When Cd3ZnS4 (Cm) (+2.4% uniaxial strain along [100]) is calculated with optB88-vdW, the electron band mass is 0.13 m_e. We ran PBEsol on Zn₄S₃Se (Pm) and found that its electron band mass is 0.15 m_e. When Na₃BaLuSe₄ (P4̄3m) is calculated with AM05, the electron band mass is 0.33 m_e. When SnSi₄Ge₅ (Cm) (+1.6% uniaxial strain parallel to [001]) is calculated with PBEsol (remark: doubtful: the gap is so narrow that the bands may be inverted), the electron band mass is 0.27 m_e. We ran RPBE+D3 on InBNAs (P6̄m2) and found that its electron band mass is 0.19 m_e. When a freestanding sheet of MoSeTe (+3.6% in-plane biaxial strain) is calculated with GLLB-SC, the electron band mass is 0.45 m_e. When HfSnO₄ (Pmn2₁) (under 20 GPa pressure) is calculated with SCAN, the electron band mass is 0.44 m_e. When WMoS₂Se₂ (P3m1) is calculated with GLLB-SC, the electron band mass is 0.53 m_e. We ran PBE on MgSc₂PbO₆ (P6̄m2) and found that its electron band mass is 0.60 m_e. We ran WC on zincblende SiGe (F4̄3m) (+1.5% biaxial (001) strain at constant perpendicular cell length) (remark: doubtful: the result may have an error that comes from the set-up or the analysis) and found that its electron band mass is 0.28 m_e. We ran GLLB-SC on rhombohedral BaTiO₃ (-2.4% biaxial strain parallel to (0001)) and found that its electron band mass is 1.15 m_e. Experiment gives unstrained BaTiO3 (phase not stated) an electron mass of 10 m_e (smallest effective mass, slightly oxygen-deficient). When HgZrCO (P3m1) is calculated with mBJ, the electron band mass is 0.49 m_e. We ran GLLB-SC on a freestanding sheet of In₃GaSe₄ (+4% in-plane biaxial strain) and found that its electron band mass is 0.18 m_e. When alpha-NaH₂N (+1.5% uniaxial strain parallel to [001]) is calculated with mBJ, the electron band mass is 0.63 m_e. We ran PBE on Pb₂HfZrO₆ (P4/mmm) (remark: doubtful) and found that its electron band mass is 0.26 m_e. We ran LAK on Mg₃Cd₂O₅ (I4/mmm) (+2.4% biaxial (100) strain at constant perpendicular cell length) and found that its electron band mass is 0.26 m_e.